Computed values

In4AuCu (I422, tetragonal) by DFT (r2SCAN) -> incompressibility 74 GPa
CoHfYAs2 (P63mc, hexagonal) by DFT (PBEsol) -> incompressibility 124 GPa
Cu3Ni2Co2 (R3m, rhombohedral) by PET-OMat-S (machine-learned potential) -> incompressibility 174 GPa
CuCd2GaTeS3 (Cm) by PET-OMat-S (machine-learned potential) -> incompressibility 54 GPa